DFT results

## elementary step (CH3)2NNH2* → CH3N(CH2)NH2* + H* on PF3-covered Ir(111) with 2.9 preadsorbed PF3 per nm², cell cross-section 1.03 nm^2
harmonic transition-state theory on r2SCAN+rVV10//rev-vdW-DF2 results
remark: the same calculation in rev-vdW-DF2 missed its lab check on clean surfaces' barriers; any barrier to entering the layer is left out; may be too fast, as any rise to the separated fragments isn't counted
log10 of the reactive sticking coefficient at 300 °C, neglecting site blocking by the layer: 0.0